Cu$_2$O(100) (native Cu oxide model, 5.6 bridging OH/nm²) vs. a-SiO$_2$ (4.1 OH/nm²), initial uptake of (1-ethyl-1,4-cyclohexadiene)(ethylbenzene)ruthenium with no inhibitor, precursor partial pressure 10 Pa; transition-state theory on r²SCAN+rVV10 (no better than guessing on published processes) (remark: this method missed its lab check on sticking probabilities; first steps on ideal surfaces, not a film's selectivity; one patch of a glass that a learned potential made; the limits are for a further step that takes 1 s or no time; the reference surface relaxed to a lower form; the slab has a lower form; this approach missed its lab check on selectivity; uptake on SiO2 is rough; uptake on oxidised Cu may be too low); lower bound of log10 of the oxidized-Cu-to-SiO$_2$ uptake-rate ratio at 150 °C -14.1; lower bound of log10 of the oxidized-Cu-to-SiO$_2$ uptake-rate ratio at 250 °C -14.9; lower bound of log10 of the oxidized-Cu-to-SiO$_2$ uptake-rate ratio at 350 °C -15.0; upper limit of log10 of the uptake rate on oxidised Cu over that on SiO$_2$ at 150 °C -5.4; upper limit of log10 of the uptake rate on oxidised Cu over that on SiO$_2$ at 250 °C -1.7; upper limit of log10 of the uptake rate on oxidised Cu over that on SiO$_2$ at 350 °C -0.2